- IGZO (InGaZnO4) (P2/m), defect pair of an Al substitutional on Ga and a Zn vacancy, Ga and Zn ordered in rows, charge -1, spin 1/2, about C1 symmetry, nucleus: O with 2 Ga at 1.87 to 2.15 Å and 2 Zn at 2.00 to 2.03 Å, 2.54 Å from the atom with the most spin: PBEsol on HSE06 geometries (remark: this charge is never the stable one) Fermi contact hyperfine coupling a_iso of ¹⁷O -2.85 MHz, ¹⁷O anisotropic hfi parameter (A∥ − a)/2 -12.2 MHz, ¹⁷O quadrupole coupling constant -2.48 MHz, net spin within the atom's Voronoi cell 0.073 electrons